Calculated properties

With PBEsol+DMFT, we obtain for FePdNi<sub>3</sub> [P-1, no. 2] a largest long-lived d-shell local moment in the paramagnetic state of 2.639 μB and a largest instantaneous d-shell magnetic moment of 2.832 μB.
With HSE06, we obtain for W<sub>2</sub>Co<sub>2</sub>NiRh [C2, no. 5] (remark: doubtful: it includes the strain energy of another functional's geometry) a formation energy per atom of 0.3 eV/atom.
With SG4, we obtain for neutral interstitial antimony (Sb<sub>i</sub>) in Sn<sub>4</sub>Sb<sub>3</sub>Te [Cmmm, no. 65] (32-atom host supercell, chemical potentials taken from the elemental phases) (remark: doubtful: it includes the strain energy of another functional's geometry) a formation energy E<sub>f</sub> of 1.2 eV.
With PBEsol, we obtain for zinc substituting for aluminum (Zn<sub>Al</sub>) in V<sub>2</sub>Ir<sub>3</sub>Al [P4/mmm, no. 123] (1/4 substitution) an average DOS within approximately ±0.4 eV of the Fermi level of 0.794 states/eV per atom.
Calculations on tin substituting for antimony (SnSb) in ordered Sc<sub>2</sub>As<sub>0.5</sub>Sb<sub>0.5</sub>Bi [P2/m, no. 10] (1/4 substitution) with HSE06 yield an average DOS within approximately ±0.4 eV of the Fermi level of 0.162 states/eV per atom.
With HSEsol, we obtain for the (110) surface of YScAgCu [P4mm] (7.2 Å film) an average DOS within approximately ±0.2 eV of the Fermi level of 0.643 states/eV per atom.
With r²SCAN, we obtain for the RuPtNi<sub>2</sub>Al<sub>4</sub>(110) surface [P4mm, no. 99] (6.4 Å slab) a vacuum work function of 4.8 eV.
With PBEsol, we obtain for ordered Ta<sub>0.75</sub>Nb<sub>0.25</sub>Co<sub>2</sub>Ga [Pm-3m, no. 221] a theoretical density of 11.34 g/cc, a ⟨d<sub>NN</sub>⟩ of 2.542 Å, an a-axis length of 5.877 Å, an average bond length from Ta to its 8 closest atoms of 2.543 Å and an average bond length from Nb to its 8 closest atoms of 2.550 Å.
Calculations on Pd<sub>5</sub>PtCu<sub>4</sub> [P2/m, no. 10] with PBEsol yield an average bond length from Pt to its 12 closest atoms of 2.739 Å and an average bond length from Pd to its 12 closest atoms of 2.702 Å.
Calculations on zirconium substituting for titanium (ZrTi) in Fe<sub>2</sub>TiO<sub>5</sub> (ferric titanate) [C2/c, no. 15] (1/4 substitution) with PBEsol yield a substitution energy of -0.6 eV.
With HSE06, we obtain for tungsten substituting for titanium (WTi) in Ti<sub>3</sub>AuH<sub>3</sub> [Pm-3n, no. 223] (1/12 substitution) an average DOS within approximately ±0.4 eV of the Fermi level of 0.291 states/eV per atom.
Calculations on the PrZnSbO(101) surface [P4/nmm, no. 129] (3.7 Å slab) with HSE06 (remark: doubtful) yield an electron affinity of 2.3 eV.